{"formula": "wurtzite GaN", "sg": "P63mc", "case": "Al on Ga's site next to Li on Ga's site, charge 0, spin 1, about C1 symmetry, nucleus: Ga with 4 N at 1.93 to 1.95 Å, 1.95 Å from the atom with the most spin, the lower in isotropic coupling's size of 2 such", "xc": "DD-PBE0 on HSE06 geometries", "⁶⁹Ga nuclear quadrupole coupling eQV_zz/h [MHz]": 12.6, "Voronoi atomic spin population ρ [electrons]": -0.004}
{"formula": "β-Ga₂O₃", "sg": "C2/m, No. 12", "case": "Sr_Ga defect, charge +1, spin 1, on the Ga site with 6 O at a mean 2.00 Å, about Cs symmetry, nucleus: Ga with 4 O at 1.82 to 1.87 Å, 2.9 Å from the atom with the most spin, mean of 2 alike", "xc": "PBEsol on HSE06 geometries", "remark": "a lower, rearranged state exists", "⁶⁹Ga nuclear quadrupole coupling eQV_zz/h [MHz]": 12.6, "Voronoi atomic spin population ρ [electrons]": -0.003}